First-principles data

| Compound | Space group | Functional | Density [g/cm³] | Energy above competing phases [meV/atom] | Cohesive energy [eV/atom] | States at Fermi level [per eV per atom] |
|---|---|---|---|---|---|---|
| CaZnAl | Imma | r²SCAN | 3.62 | 15 | 2.71 | 0.39 |